Computed values

At the r2SCAN+rVV10 level, CdMgZn3S2Te3 [Cm] shows an enthalpy of mixing ΔH_mix from the Cm end members CdZn4S2Te3 and CdMg4S2Te3 of -25.86 meV per atom.
At the DFT-HSE06 level, ordered Cd0.2Mg0.4Zn0.4S0.4Te0.6 [Cm, No. 8] (remark: doubtful: it includes the strain energy of another functional's geometry) shows an enthalpy of mixing ΔH_mix from the Cm end members CdZn4S2Te3 and CdMg4S2Te3 of 23.49 meV per atom.